Compound	Space group	Method	Remark	Result
ZnBaO2	No. 152	DFT-HSE06	-	computed smallest valence-to-conduction band gap at the same k-point 3.978 eV
BiCaCsBr6	No. 163	r2SCAN0	-	computed E_gap 5.56 eV
W3TiS6Se2	No. 166	PET-OMAD-S (machine-learned potential)	without LO-TO splitting	highest Γ-point phonon frequency 364 cm-1
OsMnBaO6	No. 149	HSEsol	-	highest spin moment of any atom 2.876 Bohr magnetons